Sr2CuSb (Fm-3m), on the lattice of Sr2AuSb | DFT (PBEsol) | shear modulus (Hill average) 22.96 GPa | Young's modulus (Hill average) 56.65 GPa | elastic constant C11 73.16 GPa | elastic constant C12 16.55 GPa | elastic constant C44 19.96 GPa
Ba1 O8 Se2 Sr1 (P$\bar{3}$m1), lattice fixed to that of BaSrS$_2$O$_8$ | r2SCAN meta-GGA | shear modulus (Hill average) 18.14 GPa | Young's modulus (Hill average) 50.52 GPa | elastic constant C11 109.0 GPa | elastic constant C12 69.28 GPa | elastic constant C13 58.81 GPa
Cd1 Hg3 S2 Se2 (Cmm2) | Stillinger-Weber (force field) | shear modulus (Hill average) 24.56 GPa | Young's modulus (Hill average) 64.68 GPa | Poisson's ratio (Hill average) 0.317 | longitudinal speed of sound in a polycrystal 3.532 km/s | transverse speed of sound in a polycrystal 1.830 km/s | elastic Debye temperature 204.6 K
Co1 Cu1 O7 P2 (C2) | SevenNet-0 (machine-learned potential) | shear modulus (Hill average) 26.99 GPa | Young's modulus (Hill average) 73.21 GPa | Poisson's ratio (Hill average) 0.356 | longitudinal speed of sound in a polycrystal 5.491 km/s | transverse speed of sound in a polycrystal 2.594 km/s | elastic Debye temperature 388.9 K